a collision-limit estimate on PBE0-D3(BJ) run on gas-phase reaction Ir(acac)3 → Ir(acac)2 + acac, acac: acetylacetonato (remark: not checked against measurements) finished: upper bound on log10(k∞/s⁻¹) at 200 °C = -11.5, upper bound on log10(k∞/s⁻¹) at 300 °C = -5.6, upper bound on log10(k∞/s⁻¹) at 400 °C = -1.4
DFT-LDA run on 5-layer stack of WSe2 in AbA BcB CaC AcA CbC stacking, stacking sequence read from the bottom up, capital letters denote anions (remark: not checked against measurements) finished: difference in mean electrostatic potential at the atomic sites (layer 2 minus layer 1, counted from the bottom) = -52.2 mV, difference in mean electrostatic potential at the atomic sites (layer 3 minus layer 2, counted from the bottom) = -64.4 mV, difference in mean electrostatic potential at the atomic sites (layer 4 minus layer 3, counted from the bottom) = -2.2 mV, difference in mean electrostatic potential at the atomic sites (layer 5 minus layer 4, counted from the bottom) = -76.9 mV
r²SCAN run on Si3N4 (space group P63/m), β-Si3N4-type structure, in uniaxial strain normal to (10-10), lateral lattice held finished: in-plane normal stress in the [0001] direction at the highest stress (tensile positive, compressive negative) = 8.39 GPa, normal stress σ acting in the plane at 90° to [0001], at the highest point of the stress-strain curve (σ > 0 in tension) = 16.8 GPa, shortest interatomic distance d(Si–N) at the highest stress for pairs that were neighbours before straining = 1.76 Å, longest Si-N distance at maximum stress among pairs that are neighbours in the undeformed lattice = 2.15 Å
CCSD(T)//ωB97X-D3(BJ) run on the gas-phase dissociation GaH2(SiMe3) → GaH(SiMe3) + H (remark: not checked against measurements) finished: ΔE_diss(0 K) = 3.32 eV
ωB97X-D3(BJ) run on gaseous InH2Br, name: bromodihydridoindium finished: Hirshfeld charge on In = 0.51 e, Hirshfeld partial charge on each hydrogen atom = -0.12 e, Hirshfeld charge on Br = -0.27 e
binary-encounter-Bethe (BEB) theory on Hartree-Fock orbitals with an ωB97M-V threshold run on gaseous WCl4(OH), name: tetrachloro(hydroxo)tungsten (remark: not checked against measurements; Hartree-Fock's electronic state may differ from DFT's) finished: total electron impact ionisation cross-section at 70 eV = 17.2 Å², total electron impact ionisation cross-section at 100 eV = 16.8 Å², total electron impact ionisation cross-section at 200 eV = 13.4 Å², total electron impact ionisation cross-section at 500 eV = 7.89 Å², total electron impact ionisation cross-section at 1000 eV = 4.79 Å²
r2SCAN on r2SCAN+rVV10 geometries run on bixbyite-phase Y₂O₃(111) after hydroxylation, with 3.1 OH/nm² in bridging positions, surface O atom (bonded to H and 3 Y; 0.1 Å below the surface's top heavy atom; one of 3 alike) finished: atoms-in-molecules (AIM) charge on O in the ground state = -1.41 e, net Bader charge of the core-ionized oxygen atom, core-hole charge included = -1.01 e
ωB97M-V//ωB97X-D3(BJ) run on gaseous SiH3(OAc), name: (acetato)silane (remark: not checked against measurements) finished: IE_v = 10.67 eV, adiabatic ionisation energy (cation relaxes to weakly associated fragments) = 9.86 eV
r2SCAN+rVV10//rev-vdW-DF2 run on decomposition of adsorbed BHN(C(CH₃)(NCH₃))(CH₃) to adsorbed BN(C(CH₃)(NCH₃))(CH₃) and adsorbed H over Ni(111) (remark: not checked against measurements) finished: reaction energy at infinite separation of the adsorbed species = -0.31 eV
HSE06 ΔSCF on r2SCAN geometries run on amorphous In-Zn oxide (In:Zn = 1:3), O atom (neighbours Zn at 1.93 Å (which has 4 O), Zn at 2.00 Å (4 O), Zn at 2.07 Å (3 O), In at 2.10 Å (5 O); 2.45 Å from the defect) at an O vacancy holding one H (charge +1; as H on metal; the missing O was bonded to 3 In and 1 Zn; nearest metals Zn at 2.0 Å, In at 2.1 Å, In at 2.2 Å, In at 2.7 Å and Zn at 2.8 Å) (remark: not checked against measurements; a learned potential made the glass; without the cell's charged background, about 0.2 eV higher per unit of positive charge) finished: O 1s core-level shift (CLS) from the mean O binding energy in the pristine film = 0.53 eV
r2SCAN-D4//ωB97X-D3(BJ) run on gas-phase dissociation MoCl5(NHMe) → MoCl5 + NHMe (remark: not checked against measurements) finished: ΔE_diss(0 K) = 1.60 eV
ωB97M-V/SMD//B3LYP-D4 run on Si–Sn bond cleavage in SiF₃-SnH₃ (a cluster model of SiGeSn) by OH⁻ in aqueous solution, extra explicit waters: 3, etchant: 1 M, mechanism: associative (remark: this method missed its lab check; the change with temperature is unreliable; rough, as its top isn't a saddle) finished: overall free-energy barrier ΔG‡ (80 °C, largest climb from the reactants or any earlier minimum) = 45.1 kJ/mol, log10 k (Eyring, per bond, k in s⁻¹, 80 °C, 1 M etchant) = 6.2
r2SCAN+rVV10 run on bare Ru(0001), reaction Ru(tmm)(CO)3 → C7H5O3Ru* + H* (by C-H scission; Ru(tmm)(CO)3 = tricarbonyl(trimethylenemethane)ruthenium) at a full inhibitor layer of ethanethiol (bound by EtSH → C2H5S* + ½ H2; 6.3 per nm²), 1.57 nm² cell (remark: the inhibitors move aside, over an unknown barrier) finished: Bader charge on the reacting Ru atom in the transition state = 0.13 e, Bader charge on the reacting C atom in the transition state = -0.29 e, Bader charge on the reacting H atom in the transition state = -0.05 e
r²SCAN run on amorphous In-Ga-Zn-O (In:Ga:Zn = 2:1:1), 11 O atoms (those within 4 Å of the defect) at an O vacancy (charge +2; the missing O was bonded to 2 In and 1 Ga; nearest metals In at 2.2 Å, Ga at 2.9 Å, Zn at 3.2 Å, In at 3.4 Å and Ga at 3.8 Å) (remark: not checked against measurements; a learned potential made the glass; without the cell's charged background, about 0.2 eV higher per unit of positive charge) finished: initial-state ⟨EB(defect) − EB(no defect)⟩ for the O 1s level of the same atoms = -0.02 eV
rev-vdW-DF2 run on pristine Cu(100), ordered monolayer of the carboxylic acid C13H26O2 (R-COOH → RCOO* + ½ H2, R = dodecyl) (remark: this kind of calculation missed its lab check) finished: optimal packing density among 3.94, 4.51 and 5.26 (lowest energy per molecule) = 4.51 molecules/nm²
rev-vdW-DF2 run on MoN(PF3)3 adsorbed on Mo/N-terminated β-Mo2N(001) (remark: this method missed its lab check; the program warned about an electronic state) finished: formation energy relative to Mo(s), HF(g), PH₃(g), NH₃(g) and H₂(g) = -7.28 eV